Simulation summary

* amorphous InGaZnO<sub>4</sub> with a low mass density of 4.75 g cm⁻³, O atom (neighbours Ga at 1.90 Å (which has 4 O), In at 2.10 Å (4 O), In at 2.11 Å (4 O); 2.5 Å from the defect) at an O vacancy holding one H (charge +1; as H on metal; the missing O was bonded to 2 In and 1 Ga; nearest metals Ga at 1.9 Å, In at 2.1 Å, In at 2.5 Å, Ga at 3.3 Å and In at 3.7 Å): DFT (r2SCAN) (remark: not checked against measurements; a learned potential made the glass; without the cell's charged background, about 0.2 eV higher per unit of positive charge; with the core hole its sign may differ) initial-state oxygen 1s core-electron binding energy minus its mean value in the film without defects 0.76 eV, defect-induced initial-state shift in the O 1s binding energy of the same atom 0.69 eV